Relaxed structures from a DFT study of B on Al's site in Ga3AlAs4 (P-43m)

They can include metastable forms and reference structures, such as a clean host or a free molecule. Learned potentials proposed many of the starting structures, and made any amorphous part.

A periodic cell (Al5As24BGa18), relaxed in r2SCAN with forces of up to 0.15 eV/Å left:
48
Lattice="-5.6712 -5.6712 5.6712 -5.6712 5.6712 5.6712 -5.6712 0 -11.3425" pbc="T T T"
Ga -8.446 0.026 -8.553
As -7.124 1.463 -7.062
Ga -8.572 -2.897 -5.697
Ga -8.574 2.909 -5.661
Al -5.703 0.007 -5.646
As -10.095 -4.414 -4.427
As -7.134 -1.462 -4.268
As -9.923 1.417 -4.252
As -4.23 1.394 -4.214
Ga -11.364 -2.898 -2.9
Ga -11.331 2.913 -2.908
Ga -8.507 -0.015 -2.831
Ga -2.778 -0.007 -2.769
Ga -5.664 2.831 -2.831
As -9.933 -1.47 -1.456
As -12.75 1.465 -1.475
As -4.27 -1.404 -1.406
As -7.088 1.405 -1.402
As -9.941 4.278 -1.411
Al -11.343 0.004 -0.056
Ga -8.508 -2.861 -0.002
Ga -8.508 2.847 -0.002
Al -5.673 0.003 0.057
As -1.25 -1.23 1.246
As -12.747 -1.405 1.404
As -9.926 1.406 1.401
As -7.075 4.278 1.41
As -7.083 -1.472 1.457
As -4.265 1.465 1.472
Ga -14.239 -0.008 2.766
Ga -8.51 -0.016 2.829
Ga -11.351 2.831 2.828
Ga -5.651 -2.899 2.897
Ga -5.684 2.913 2.904
As -4.226 -1.399 4.222
As -12.785 1.395 4.211
As -7.091 1.417 4.249
As -9.884 -1.46 4.267
As -6.921 -4.415 4.425
Al -11.314 0.009 5.646
B -5.675 -5.66 5.673
Ga -8.444 -2.896 5.692
Al -5.673 0.001 5.67
Ga -8.442 2.91 5.655
As -7.118 -1.401 7.118
As -9.889 1.463 7.06
Ga -8.568 0.023 8.549
As -10.093 -1.23 10.093

A periodic cell (Al5As24BGa18, charge +2), relaxed in r2SCAN with forces of up to 0.23 eV/Å left:
48
Lattice="-5.6712 -5.6712 5.6712 -5.6712 5.6712 5.6712 -5.6712 0 -11.3425" pbc="T T T"
As -7.166 1.426 -7.035
Ga -8.511 -2.873 -5.787
Al -11.314 0.001 -5.661
Al -5.691 -0.013 -5.633
Ga -8.517 2.906 -5.53
As -9.897 -4.703 -4.715
As -7.139 -1.48 -4.272
As -9.922 1.42 -4.242
As -4.234 1.376 -4.218
Ga -8.483 -0.006 -2.852
Ga -11.286 2.945 -2.928
Ga -2.832 -0.024 -2.772
Ga -14.192 0.165 -2.791
Ga -5.623 2.783 -2.798
Ga -11.587 -2.625 -2.608
As -12.658 1.511 -1.502
As -9.868 -1.436 -1.413
As -4.295 -1.432 -1.439
As -7.095 1.401 -1.402
As -9.936 4.29 -1.42
As -15.565 -0.884 -0.897
Ga -8.497 -2.903 0.017
Al -5.708 -0.054 0.008
Al -11.321 0.025 -0.031
B -0.254 0.018 0.001
Ga -8.535 2.832 -0.029
As -1.343 -1.259 1.281
As -9.909 1.404 1.41
As -4.244 1.392 1.406
As -7.105 4.305 1.387
As -7.096 -1.489 1.45
As -12.642 -1.441 1.45
Ga -5.966 2.577 2.574
Ga -14.159 -0.095 2.79
Ga -8.526 -0.052 2.817
Ga -2.826 0.004 2.815
Ga -11.361 2.804 2.807
Ga -5.671 -2.897 2.89
As -4.255 -1.416 4.226
As -12.783 1.39 4.203
As -9.895 -1.463 4.271
As -7.125 1.39 4.3
As -7.015 -4.38 4.39
Al -11.311 0.005 5.631
Ga -8.499 2.919 5.649
Ga -8.482 -2.875 5.682
As -7.158 -1.376 7.105
As -9.918 1.468 7.058

A periodic cell (Al11As48BGa36), relaxed in r2SCAN:
96
Lattice="5.6712 11.3425 5.6712 5.6712 5.6712 -11.3425 -5.6712 11.3425 -5.6712" pbc="T T T"
Ga 0.016 14.239 -14.237
As 1.417 15.602 -12.756
Ga -2.825 14.188 -11.353
Ga 2.894 8.457 -11.327
Al -0.005 11.347 -11.341
Ga 2.84 14.185 -11.337
Al 0.003 17.022 -11.344
Ga 2.837 19.849 -11.35
As 4.257 9.934 -9.924
As 1.414 12.766 -9.922
As 7.085 12.766 -9.927
As -1.412 15.609 -9.926
As 4.259 15.612 -9.924
As 1.417 18.436 -9.924
As 4.263 21.265 -9.93
Ga 2.893 5.687 -8.566
Ga 5.662 8.451 -8.568
Ga -0.012 8.518 -8.497
Ga -2.895 11.358 -8.451
Ga 2.839 11.352 -8.502
Ga -0.001 14.191 -8.5
Ga 5.673 14.187 -8.506
Ga 2.835 17.023 -8.497
Ga 5.681 19.852 -8.497
Ga 2.847 22.698 -8.516
As 4.256 7.093 -7.089
As 1.417 9.937 -7.085
As 7.081 9.889 -7.127
As -1.42 12.764 -7.086
As 4.26 12.769 -7.082
As 1.408 15.617 -7.07
As 7.089 15.607 -7.086
As 4.252 18.44 -7.076
As 7.116 21.242 -7.065
As 1.421 21.287 -7.089
As 4.275 24.137 -7.125
Al 0.003 5.676 -5.677
Ga 2.843 8.52 -5.671
Ga -2.893 8.568 -5.655
Al 5.703 11.348 -5.693
Al -0.002 11.351 -5.669
Ga -2.898 14.123 -5.681
Ga 2.836 14.19 -5.666
Ga 8.571 14.242 -5.685
Al 5.675 17.023 -5.668
Ga 2.823 19.856 -5.659
Al -0.022 17.02 -5.641
As -4.416 12.598 -4.415
As 10.091 15.764 -4.418
As 1.42 7.095 -4.257
As -1.413 9.931 -4.254
As 4.273 9.947 -4.262
As 1.418 12.765 -4.255
As 7.131 12.795 -4.279
As -1.455 15.56 -4.262
As 4.254 15.615 -4.251
As 7.083 18.443 -4.248
As 1.393 18.467 -4.212
As 4.217 21.288 -4.224
Ga -2.89 11.334 -2.89
Ga 0.015 2.785 -2.778
Ga -2.828 5.664 -2.829
Ga 2.841 5.681 -2.833
Ga 0.005 8.514 -2.831
Ga 5.677 8.519 -2.835
Ga 2.845 11.352 -2.837
Ga -0.007 14.177 -2.834
Ga 5.684 14.185 -2.848
Ga 2.826 17.026 -2.825
Ga -0.014 19.913 -2.772
As 7.121 15.616 -1.454
As 1.418 4.263 -1.415
As -1.414 7.095 -1.414
As 4.261 7.099 -1.412
As 1.42 9.94 -1.412
As -1.446 12.752 -1.446
As 4.266 12.77 -1.42
As 1.413 15.593 -1.408
As -1.422 18.428 -1.422
As 4.217 18.465 -1.397
As 1.254 21.434 -1.253
B -0.001 0.004 0.001
Al 0 5.676 0.001
Ga 2.836 8.515 0.003
Al 0.002 11.358 0.001
Al 5.673 11.351 0.002
Ga 2.845 14.181 0.011
Al 0 17.019 -0.001
As 4.257 9.935 1.418
As 1.446 12.758 1.447
As 7.093 12.77 1.412
As 4.278 15.572 1.444
As 1.421 18.426 1.421
Ga 2.828 5.663 2.827
Ga 2.89 11.341 2.89
As 4.415 12.607 4.415

A periodic cell (Al5As24BGa18), relaxed in HSE06:
48
Lattice="-5.6712 -5.6712 5.6712 -5.6712 5.6712 5.6712 -5.6712 0 -11.3425" pbc="T T T"
Ga -8.446 0.026 -8.553
As -7.124 1.463 -7.062
Ga -8.572 -2.897 -5.697
Ga -8.574 2.909 -5.661
Al -5.703 0.007 -5.646
As -10.095 -4.414 -4.427
As -7.134 -1.462 -4.268
As -9.923 1.417 -4.252
As -4.23 1.394 -4.214
Ga -11.364 -2.898 -2.9
Ga -11.331 2.913 -2.908
Ga -8.507 -0.015 -2.831
Ga -2.778 -0.007 -2.769
Ga -5.664 2.831 -2.831
As -9.933 -1.47 -1.456
As -12.75 1.465 -1.475
As -4.27 -1.404 -1.406
As -7.088 1.405 -1.402
As -9.941 4.278 -1.411
Al -11.343 0.004 -0.056
Ga -8.508 -2.861 -0.002
Ga -8.508 2.847 -0.002
Al -5.673 0.003 0.057
As -1.25 -1.23 1.246
As -12.747 -1.405 1.404
As -9.926 1.406 1.401
As -7.075 4.278 1.41
As -7.083 -1.472 1.457
As -4.265 1.465 1.472
Ga -14.239 -0.008 2.766
Ga -8.51 -0.016 2.829
Ga -11.351 2.831 2.828
Ga -5.651 -2.899 2.897
Ga -5.684 2.913 2.904
As -4.226 -1.399 4.222
As -12.785 1.395 4.211
As -7.091 1.417 4.249
As -9.884 -1.46 4.267
As -6.921 -4.415 4.425
Al -11.314 0.009 5.646
B -5.675 -5.66 5.673
Ga -8.444 -2.896 5.692
Al -5.673 0.001 5.67
Ga -8.442 2.91 5.655
As -7.118 -1.401 7.118
As -9.889 1.463 7.06
Ga -8.568 0.023 8.549
As -10.093 -1.23 10.093

A periodic cell (Al5As24BGa18, charge +2), relaxed in HSE06:
48
Lattice="-5.6712 -5.6712 5.6712 -5.6712 5.6712 5.6712 -5.6712 0 -11.3425" pbc="T T T"
As -7.171 1.423 -7.028
Ga -8.508 -2.884 -5.788
Al -11.31 -0.006 -5.662
Al -5.692 -0.013 -5.633
Ga -8.525 2.912 -5.542
As -9.874 -4.747 -4.761
As -7.141 -1.483 -4.282
As -9.925 1.417 -4.248
As -4.229 1.367 -4.219
Ga -8.484 -0.002 -2.864
Ga -11.29 2.955 -2.939
Ga -2.824 -0.026 -2.761
Ga -14.208 0.152 -2.791
Ga -5.618 2.779 -2.802
Ga -11.601 -2.596 -2.579
As -12.655 1.506 -1.512
As -9.86 -1.426 -1.405
As -4.295 -1.435 -1.429
As -7.092 1.396 -1.406
As -9.934 4.289 -1.421
As -15.552 -0.856 -0.871
Ga -8.495 -2.906 0.02
Al -5.711 -0.055 0.012
Al -11.321 0.033 -0.032
B -0.254 0.016 -0.003
Ga -8.529 2.832 -0.029
As -1.333 -1.248 1.272
As -12.641 -1.44 1.444
As -9.915 1.414 1.413
As -4.245 1.391 1.402
As -7.104 4.308 1.388
As -7.099 -1.483 1.459
Ga -5.965 2.576 2.588
Ga -14.161 -0.089 2.785
Ga -8.528 -0.037 2.825
Ga -2.827 -0.004 2.811
Ga -11.36 2.816 2.81
Ga -5.684 -2.904 2.893
As -4.257 -1.423 4.223
As -12.783 1.392 4.199
As -9.896 -1.461 4.269
As -7.129 1.383 4.315
As -7.007 -4.391 4.398
Al -11.313 0.005 5.624
Ga -8.478 -2.876 5.673
Ga -8.501 2.916 5.667
As -7.163 -1.368 7.103
As -9.929 1.465 7.06

A periodic cell (Al5As24BGa18), relaxed in DD-RSH-CAM:
48
Lattice="-5.6712 -5.6712 5.6712 -5.6712 5.6712 5.6712 -5.6712 0 -11.3425" pbc="T T T"
Ga -8.446 0.024 -8.553
As -7.119 1.459 -7.059
Ga -8.572 -2.897 -5.698
Ga -8.574 2.909 -5.662
Al -5.704 0.008 -5.646
As -10.099 -4.418 -4.43
As -7.129 -1.458 -4.272
As -9.927 1.413 -4.256
As -4.234 1.39 -4.218
Ga -11.363 -2.898 -2.9
Ga -11.331 2.913 -2.908
Ga -8.507 -0.016 -2.832
Ga -2.778 -0.008 -2.77
Ga -5.664 2.831 -2.832
As -9.937 -1.465 -1.451
As -12.745 1.46 -1.472
As -4.274 -1.399 -1.401
As -7.084 1.401 -1.399
As -9.946 4.283 -1.406
Al -11.343 0.005 -0.055
Ga -8.508 -2.861 -0.003
Ga -8.508 2.846 -0.002
Al -5.674 0.004 0.057
As -1.246 -1.226 1.241
As -12.743 -1.401 1.399
As -9.93 1.402 1.398
As -7.071 4.282 1.405
As -7.078 -1.468 1.452
As -4.269 1.461 1.469
Ga -14.239 -0.009 2.766
Ga -8.51 -0.017 2.829
Ga -11.351 2.831 2.828
Ga -5.651 -2.899 2.897
Ga -5.684 2.913 2.903
As -4.231 -1.394 4.228
As -12.781 1.391 4.214
As -9.889 -1.455 4.272
As -7.087 1.413 4.252
As -6.917 -4.419 4.428
Al -11.315 0.01 5.646
B -5.675 -5.658 5.674
Ga -8.445 -2.897 5.692
Al -5.673 0.002 5.671
Ga -8.442 2.909 5.655
As -7.114 -1.397 7.113
As -9.893 1.459 7.057
Ga -8.568 0.022 8.549
As -10.098 -1.225 10.098

A periodic cell (Al5As24BGa18, charge +2), relaxed in DD-RSH-CAM with forces of up to 0.12 eV/Å left:
48
Lattice="-5.6712 -5.6712 5.6712 -5.6712 5.6712 5.6712 -5.6712 0 -11.3425" pbc="T T T"
As -7.163 1.418 -7.038
Ga -8.516 -2.883 -5.783
Al -11.312 0 -5.662
Al -5.696 -0.012 -5.635
Ga -8.53 2.907 -5.555
As -9.898 -4.72 -4.734
As -7.141 -1.48 -4.284
As -9.927 1.417 -4.247
As -4.237 1.365 -4.222
Ga -8.483 -0.004 -2.86
Ga -11.298 2.947 -2.931
Ga -2.827 -0.02 -2.762
Ga -14.205 0.144 -2.795
Ga -5.622 2.785 -2.802
Ga -11.571 -2.634 -2.617
As -12.658 1.492 -1.498
As -9.864 -1.433 -1.411
As -4.295 -1.438 -1.434
As -7.087 1.394 -1.4
As -9.942 4.292 -1.419
As -15.568 -0.862 -0.883
Ga -8.497 -2.903 0.022
Al -5.701 -0.056 0.009
Al -11.314 0.026 -0.029
B -0.259 0.022 0
Ga -8.525 2.84 -0.03
As -1.333 -1.247 1.275
As -12.65 -1.437 1.436
As -9.909 1.414 1.409
As -4.244 1.392 1.404
As -7.096 4.312 1.397
As -7.092 -1.478 1.452
Ga -5.939 2.597 2.61
Ga -14.167 -0.083 2.787
Ga -8.524 -0.041 2.825
Ga -2.83 -0.009 2.815
Ga -11.363 2.811 2.807
Ga -5.678 -2.902 2.888
As -4.266 -1.418 4.231
As -12.784 1.392 4.206
As -9.898 -1.458 4.274
As -7.126 1.391 4.318
As -7.004 -4.384 4.394
Al -11.317 0.003 5.624
Ga -8.477 -2.875 5.674
Ga -8.502 2.918 5.669
As -7.15 -1.372 7.097
As -9.932 1.454 7.053
